Formula & Theory & Remark & Result & experiment \\
\hline
titanium nitride (100)/magnesium tungstate (010) Schottky contact & r2SCAN+rVV10 with HSE06 band edges & this method failed a lab check: a barrier's change between two metals on one substrate & electron barrier 0.292 eV; hole barrier 4.52 eV & - \\
Nb$_{3}$Pt(110)/t-HfO$_{2}$(100) Schottky contact, lattice match 3 & r2SCAN+rVV10 with HSE06 band edges & this method failed a lab check: a barrier's change between two metals on one substrate & electron barrier 1.55 eV; hole barrier 4.76 eV & - \\
interface between thallium(0001) and calcium stannate (001) & r2SCAN+rVV10 with HSE06 band edges & - & electron barrier 0.836 eV & - \\
R-3m Bi(0001) on R3m InSe(0001) & r2SCAN+rVV10 with HSE06 band edges & this method failed a lab check: a barrier's change between two metals on one substrate & electron barrier -0.0578 eV; hole barrier 1.18 eV & - \\
holmium/CdZnTe$_{2}$(110) Schottky contact & r2SCAN with HSE06 band edges & this method failed a lab check: a barrier's change between two contacts on one III–V crystal; this method failed a lab check: a barrier's change between two nitrides or other such compounds on Si or Ge; 4f levels left out & electron barrier 0.0128 eV; hole barrier 1.46 eV & - \\
Fm-3m VN(100) on Fm-3m Cs2ZrCl6(100) & r2SCAN+rVV10 with HSE06 band edges & this method failed a lab check: a barrier's change between two metals on one substrate & electron barrier 1.47 eV; hole barrier 3.45 eV & - \\
nickel monoaluminide (111)/lanthanum oxysulfide (0001) Schottky contact & r2SCAN+rVV10 with HSE06 band edges & this method failed a lab check: a barrier's change between two metals on one substrate & electron barrier 0.487 eV; hole barrier 3.60 eV & - \\
1L germanium selenide contacted by osmium(0001) & r2SCAN+rVV10 with HSE06 band edges & the sheet didn't stay whole; this method failed a lab check: a barrier's change between two contacts, against spectra & electron barrier 0.840 eV; hole barrier 1.03 eV & - \\
Li on InAs(001) & r2SCAN with HSE06 band edges & this method failed a lab check: a barrier's change between two contacts on one III–V crystal; this method failed a lab check: a barrier's change between two nitrides or other such compounds on Si or Ge & electron barrier -1.11 eV; hole barrier 1.36 eV & - \\
amorphous P2Sr2O7 on 4H-SiC & r2SCAN with hybrid band edges & a learned potential made the glass; this method failed a lab check: barrier for electrons & electron barrier 2.58 eV & - \\
CuPd(110) on La2O3(0001) (A-type sesquioxide structure) & r2SCAN+rVV10 with HSE06 band edges & - & electron barrier 2.72 eV & - \\
1L gallium(II) sulfide contacted by thallium(0001) & r2SCAN+rVV10 with HSE06 band edges & this method failed a lab check: a barrier's change between two contacts, against spectra & electron barrier 0.314 eV; hole barrier 2.96 eV & - \\
P-6m2 TaN(10-10) on I41/amd HfSiO4(110) & r2SCAN+rVV10 with HSE06 band edges & this method failed a lab check: a barrier's change between two metals on one substrate & electron barrier 3.81 eV; hole barrier 3.48 eV & - \\
gold/zinc telluride (110) Schottky contact & r2SCAN with HSE06 band edges & this method failed a lab check: a barrier's change between two contacts on one III–V crystal; this method failed a lab check: a barrier's change between two nitrides or other such compounds on Si or Ge & electron barrier 1.20 eV; hole barrier 0.758 eV & Au on ZnTe: Schottky barrier for holes 0.65 eV \\
TaMoN(001)/aluminum antimonide (100) Schottky contact & r2SCAN+rVV10 with HSE06 band edges & this method failed a lab check: a barrier's change between two metals on one substrate & electron barrier 1.03 eV; hole barrier 0.529 eV & - \\
nickel monosilicide/AlGaAs$_{2}$(001) Schottky contact & r2SCAN with HSE06 band edges & this method failed a lab check: a barrier's change between two contacts on one III–V crystal; this method failed a lab check: a barrier's change between two nitrides or other such compounds on Si or Ge & electron barrier 0.802 eV; hole barrier 0.938 eV & - \\